Calculated properties

Calculations on monoclinic CaCd2Mg2S6Zn (No. 8) with r²SCAN yield a mass density of 3.255 g/cm^3, a mean NN distance of 2.448 angstrom, a length of lattice vector a of 15.19 angstrom, a unit-cell parameter b of 4.092 angstrom, a cell parameter along the c axis of 9.711 angstrom and a conventional unit-cell parameter β of 105.1 degrees. With GGA-PBEsol, we obtain for monoclinic Bi2Ge2SeTe4 (No. 8) a mass density of 7.002 g/cm^3, a mean NN distance of 2.849 angstrom, a length of lattice vector a of 13.45 angstrom, a unit-cell parameter b of 6.042 angstrom, a cell parameter along the c axis of 9.418 angstrom and a conventional unit-cell parameter β of 134.4 degrees. Calculations on hexagonal ordered W0.5Mo0.5Te2 (No. 187) with rev-vdW-DF2 yield a mass density of 8.602 g/cm^3, a mean NN distance of 2.734 angstrom, a length of lattice vector a of 3.535 angstrom, a cell parameter along the c axis of 14.09 angstrom and a mean distance between the tellurium site and the 3 closest atoms of 2.734 angstrom. Calculations on monoclinic ordered Mg0.2Hg0.6Zn0.2Te (No. 8) with GGA-PBEsol yield a mass density of 6.693 g/cm^3, a mean NN distance of 2.736 angstrom, a length of lattice vector a of 14.99 angstrom, a unit-cell parameter b of 4.542 angstrom, a cell parameter along the c axis of 11.11 angstrom and a conventional unit-cell parameter β of 119.3 degrees. Calculations on B2 CoGa (Pm-3m) (+2% biaxial strain in the (110) plane) with GGA-PBE yield a mass density of 8.723 g/cm^3, a mean NN distance of 2.486 angstrom, a d_min(Ga–first shell) of 2.486 angstrom, a longest Ga–X distance (X = first-shell neighbor) of 2.545 angstrom and a relative change in the (110) interplanar spacing of -1.594 %. With GGA-PBE, we obtain for trigonal N3Sc2Y (No. 164) a mass density of 4.857 g/cm^3, a mean NN distance of 2.311 angstrom, a length of lattice vector a of 3.290 angstrom, a cell parameter along the c axis of 8.053 angstrom and a mean distance between the yttrium site and the 6 closest atoms of 2.388 angstrom. With GGA-PBE, we obtain for hexagonal CW (No. 186) a mass density of 12.72 g/cm^3, a mean NN distance of 2.006 angstrom, a length of lattice vector a of 3.154 angstrom, a cell parameter along the c axis of 11.87 angstrom and a mean distance between the tungsten site and the 4 closest atoms of 2.046 angstrom. Experimentally, CW (α, hexagonal, P-6m2) has a density of 15.7 g/cm³ (293 K). With GGA-PBEsol, we obtain for monoclinic Al2CoCu (No. 10) a mass density of 5.865 g/cm^3, a mean NN distance of 2.512 angstrom, a length of lattice vector a of 4.210 angstrom, a unit-cell parameter b of 2.743 angstrom, a cell parameter along the c axis of 4.626 angstrom and a conventional unit-cell parameter β of 110.8 degrees.